Simulation summary

Formula & System & Functional & Remark & Atoms-in-molecules (AIM) charge on Cl in the ground state [e] & Final-state Bader charge of Cl, including the core-hole charge [e] & ΔN$_{Bader}$ of the adsorbate (core-hole state minus ground state, overestimates charge transfer) \\
\hline
clean Si$_{0.5}$Ge$_{0.5}$(100)-p(2×2) with buckled dimers & Cl atom (bonded to Ta, and to Si of the surface) of intact adsorbed TaCl5, adsorbate coverage of 0.82 per nm² & r2SCAN on r2SCAN+rVV10 geometries & one random arrangement of the alloy; partly dissociated, with a bond stretched by over 18% & -0.72 & -0.06 & 0.23 \\